Simulation summary

formula; symmetry; case; functional; remark; result
CaCu2Zn2; I4/mmm; -; r2SCAN meta-GGA; without LO-TO splitting; highest phonon wavenumber at q = 0 (without LO–TO splitting) 214 cm⁻¹
Al3B3P4As2; #156; -; r2SCAN meta-GGA; -; compression modulus 105 GPa
PbPdLa; #186; -; DFT (PBEsol); -; average volume per atom 24 Å3/atom
Ni2Y3O6; #139; -; MACE-MPA-0 (machine-learned potential); -; "elastic stiffness coefficient c44 8.61 GPa; isotropic Poisson ratio (VRH) 0.351"
RhKTe2; #164; -; revM06; -; average volume per atom 28 Å3/atom
Nb2TaMoC2; #156; -; r2SCAN meta-GGA; -; "DOS near EF (about ±0.2 eV) 0.344 states/eV per atom; unscreened plasma energy averaged over polarisation directions 4.084 eV; free-carrier plasma energy in the ab plane 3.968 eV; Drude plasma energy ħω_p along the c axis 4.307 eV; direction-averaged resistivity scaling figure of merit (ρ0λ) 16.36 10⁻¹⁶ Ω m²; resistivity–mean free path product in the basal plane 16.76 10⁻¹⁶ Ω m²"
NbAlPb2O6; #225; -; r²SCAN+rVV10; doubtful; me* 0.66 m_0
ordered Mg0.5Zn0.5S0.75Te0.25; #160; biaxially strained by +1.5% in the (0001) plane; r2SCAN meta-GGA; -; average volume per atom 24 Å3/atom
Ba2SrPbTe4; P2/m; -; DFT (PBEsol); doubtful; me* 0.39 m_0
ordered Sc0.25In0.25Al0.5N; #160; biaxially strained by +1% in the (0001) plane; PET-OMat-S (machine-learned potential); -; average volume per atom 11 Å3/atom
WPdNi; Cmcm; -; DFT (PBEsol); without LO-TO splitting; highest phonon wavenumber at q = 0 (without LO–TO splitting) 278 cm⁻¹
Pb2TeBr2; #166; fixed Pb2TeI2 cell; optB88-vdW; -; theoretical min. direct gap 1.758 eV
NbZr2N3; #71; -; DFT-LDA; -; DOS near EF (about ±0.2 eV) 0.346 states/eV per atom
rock-salt magnesium selenide; #225; under uniaxial strain of -0.75% in the [111] direction; PBEsol+D3; -; average volume per atom 20 Å3/atom
NiAs-type aluminium arsenide; #194; under uniaxial strain of -1% in the [0001] direction; BEEF-vdW; -; "DOS near EF (about ±0.2 eV) 0.181 states/eV per atom; average band velocity magnitude at EF 7.065 10⁵ m/s; elastic strain energy 0.531 meV atom⁻¹; tension-positive uniaxial stress -1.243 GPa"
NbZrHf2N4; #156; -; r²SCAN+rVV10; -; DOS near EF (about ±0.2 eV) 0.341 states/eV per atom